[PBEsol] SbSe4Te (space group No. 10): enthalpy of formation = -0.09 eV/atom
[DD-r2SCANH] Ba3Sn2O7 (space group Cmmm): calculated lowest direct bandgap = 4.684 eV